Computed values

| compound | system | method | remark | result |
|---|---|---|---|---|
| O vacancy (V_O) in an MIM stack of amorphous HfO$_{2}$ with TiN(111) electrodes, 5.2 more O atoms/nm² | 1.3 Å from the electrode's outer plane at interface 1, at a site bonded to 1 Hf + 3 Ti, 8.6×10¹³ per cm² | LAK | one site in one model; the defect moves or rebonds away from this site | number of Bader electrons that the electrode gains from the defect 1.35 |
| N on O's site in a stack of orthorhombic Hf0.5Zr0.5O2 between TiN(111) electrodes | 8.8 Å from the electrode's outer plane at interface 2, in the orthorhombic Hf0.5Zr0.5O2, at a site bonded to 2 Hf + 1 Zr, 6.3×10¹³ per cm² | DFT-r2SCAN | one site in one model | number of Bader electrons that the electrode gains from the defect 0.00; Bader charge of the N atom -1.70 e; length of the N atom's shortest bond, to Hf 2.03 Å |
| H on O's site in a stack of amorphous Al$_{2}$O$_{3}$ between Mo(110) electrodes with 6.2 more O per nm² | 1.0 Å from the electrode's outer plane at interface 1, at a site bonded to 1 Al + 3 Mo, 8.9×10¹³ per cm² | DFT-PBEsol | one site in one model | number of Bader electrons that the electrode gains from the defect 0.62; Bader charge of the H atom -0.43 e |
| H on O's site in a stack of amorphous SiO$_{2}$ between Mo(110) electrodes with 1.8 more O per nm² | 1.1 Å from the electrode's outer plane at interface 1, at a site bonded to 2 Mo + 1 Si, 8.9×10¹³ per cm² | LAK | one site in one model; the defect moves or rebonds away from this site | number of Bader electrons that the electrode gains from the defect -0.12; Bader charge of the H atom -0.52 e |
| N on O's site in a stack of amorphous Al2O3 between W(110) electrodes | 1.4 Å from the electrode's outer plane at interface 1, at a site bonded to 1 Al + 3 W, 8.8×10¹³ per cm² | DFT-PBEsol | one site in one model | number of Bader electrons that the electrode gains from the defect -0.25; Bader charge of the N atom -1.67 e |
| O vacancy (V_O) in an MIM stack of amorphous ZrO$_{2}$ with TiN(001) electrodes, 5.2 more O atoms/nm² | 1.9 Å from the electrode's outer plane at interface 1, at a site bonded to 1 Ti + 2 Zr, 8.6×10¹³ per cm² | LAK | one site in one model; only metastable here | number of Bader electrons that the electrode gains from the defect 0.83 |
| C on O's site in a stack of amorphous HfO$_{2}$ between W(110) electrodes with 6.2 more O per nm² | 1.0 Å from the electrode's outer plane at interface 1, at a site bonded to 1 Hf + 2 W, 8.8×10¹³ per cm² | LAK | one site in one model | number of Bader electrons that the electrode gains from the defect -0.54; Bader charge of the C atom -1.72 e |
| interstitial F in a heterostructure of monoclinic HfO$_{2}$(001) between Ti$_{3}$AlC(001) electrodes | 7.6 Å from the electrode's outer plane at interface 1, in the monoclinic HfO2, 7.5×10¹³ per cm² | LAK | one site in one model; the defect moves or rebonds away from this site | number of Bader electrons that the electrode gains from the defect -0.31; Bader charge of the F atom -0.81 e |